Computed values

- Zn4SnGe3N8 (space group P1): TM (remark: doubtful: it includes the strain energy of another functional's geometry) energy of mixing ΔE_mix (reference states: ZnGeN₂ and ZnSnN₂, both in space group Pna21) 11.05 meV/atom
- Zn4Sn3GeN8 (space group P1): TM (remark: doubtful: it includes the strain energy of another functional's geometry) energy of mixing ΔE_mix (reference states: ZnGeN₂ and ZnSnN₂, both in space group Pna21) 8.718 meV/atom